{"compound": "aqueous reaction HOOCCOOH + Hf(OH)3(OHf(OH)3) → Hf(OH)3(OC(O)(C(O)(OH))) + Hf(OH)4", "system": "non-ionized species at 1 mol·L⁻¹ in pure water, solvent not modeled explicitly", "method": "ωB97M-V/C-PCM//B3LYP-D4", "remark": "checked against only a few measurements", "reaction free energy at 25 °C [kJ/mol]": 10.7}
{"compound": "amorphous InGaZnO4 of low density (4.75 g/cm³)", "system": "O atom (bonded to 1 In and 2 Zn; 3.32 Å from the defect) at interstitial H (charge -1; as H on metal; nearest metals In at 1.7 Å, Zn at 3.2 Å, Ga at 3.4 Å, Ga at 3.7 Å and Zn at 3.8 Å)", "method": "r2SCAN meta-GGA", "remark": "such values missed their lab check; a learned potential made the glass; usually not the lowest form at this charge", "electric quadrupole coupling constant C_Q of the O-17 nucleus [MHz]": 4.31, "quadrupolar asymmetry parameter ηQ": 0.38}
{"compound": "Si0.75Ge0.25(001)/SiO2 interface with Si0.75Ge0.25 pseudomorphically strained to Si", "system": "Si dangling bond (backed by two Si and one Ge, a model of the Pb1 centre) near the interface, 1.0 Å into the Si0.75Ge0.25 from interface 1, total charge +1, reaction: Si-H + H on an anion → bare Si + H2", "method": "HISS", "remark": "one path at one site in one model; the H2 is bound to the site; the same calculation in HSE06 missed its lab check", "back-reaction barrier, Eb,rev [eV]": 0.16}
{"compound": "Si(100)-(2×1) passivated with one H per dimer atom (two per dimer)", "system": "etch step (*Si)2(*SiH)SiH + H2O(g) + NH3(g) → (*Si)2(*SiH)Si(OH) + H2(g) + NH3(g) (H2O replacing H, with NH3 as the proton's relay), 1.18 nm² surface cell", "method": "transition-state theory on HSE06-D3(BJ)//r2SCAN+rVV10", "remark": "r2SCAN+rVV10 missed its lab check on barriers; the saddle may be that of another motion", "log10 k (k in s⁻¹) at 25 °C, starting from the adsorbed state": -1.8, "log10 k (k in s⁻¹) at 250 °C, starting from the adsorbed state": 3.4, "log10 k (k in s⁻¹) at 600 °C, starting from the adsorbed state": 6.1}
{"compound": "monoclinic ZrO2", "space_group": "P21/c", "system": "Cu on Zr's site, charge +2, spin 3/2, about C1 symmetry, nucleus: Cu with 4 O at 1.80 to 1.84 Å, part of the defect, 1.84 Å from the atom with the most spin", "method": "r2SCAN on HSE06 geometries", "remark": "a lower, rearranged state exists; the ground state is unsure", "site spin magnetisation (Voronoi-cell integration) [electrons]": 0.038}
{"compound": "boron- and gadolinium-codoped wurtzite AlN, with 16.7% and 16.7% of cation sites occupied, respectively", "system": "σ = 0, single SQS configuration, Al32B8Gd8N48", "method": "DFT (PBEsol)", "clamped static relative permittivity perpendicular to the c axis": 11.73, "static relative permittivity εr along c at constant strain": 14.36}
{"compound": "theta-Al2O3", "system": "vacant aluminum site, net charge -2, electron spin 1/2, host Al site with 4 bonds to O averaging 1.77 Å, symmetry close to Cs", "method": "HSE06 hybrid DFT", "net unpaired spin on all aluminum atoms combined [electrons]": -0.01, "net unpaired spin on all oxygen atoms combined [electrons]": 1.01}
{"compound": "In atom inserted into amorphous Ta2N", "system": "geometry-optimized from the largest cavities, site average", "method": "PBEsol on r2SCAN geometries", "remark": "the same calculation in r2SCAN missed its lab check; a learned potential made the glass; other atoms move most in some hops; single hops understate the barrier to diffusion", "minimum migration energy for one hop [eV]": 1.91, "formation energy of the saddle-point configuration of the lowest-barrier hop, with μ_In = E(bulk In) [eV]": 3.05}
{"compound": "gas-phase dissociation SnF4(OH2)⁺ (in loosely held pieces) → SnF3(OH2)⁺ + F", "method": "ωB97M-V//ωB97X-D3(BJ)", "remark": "not checked against measurements; DFT may falsely share the charge between the ion's pieces", "fragmentation energy at 0 K [eV]": 0.98}
{"compound": "TiSi2", "space_group": "Cmcm", "system": "W on Si's site, the 4c Si site whose nearest neighbor is Si at 2.38 Å", "method": "LAK + defect scattering theory", "remark": "not checked against measurements", "Δρ0,avg/c in the dilute limit [μΩ cm per at.%]": 36.6}
{"compound": "gaseous GeHEt⁺", "system": "doublet, cation of: ethylhydridogermanium", "method": "ωB97X-D3(BJ)", "zero-point vibrational energy [eV]": 1.929}
{"compound": "bixbyite In2O3", "space_group": "Ia-3", "system": "Ga on In's site next to a vacancy of In, charge 0, spin 1/2, on the In site with 6 O at a mean 2.19 Å and the In site with 6 O at a mean 2.19 Å, about C1 symmetry, nucleus: O with 1 O at 1.31 Å and 2 In at 2.45 to 2.49 Å, with the most spin", "method": "HSE06 hybrid DFT", "smallest-magnitude principal value of the ¹⁷O hyperfine tensor [MHz]": 32.4, "intermediate-magnitude principal value of the ¹⁷O hyperfine tensor [MHz]": 37.7, "¹⁷O principal hyperfine coupling constant (largest in magnitude) [MHz]": -226, "core correction A1c to the ¹⁷O Fermi-contact hyperfine coupling [MHz]": 72.6}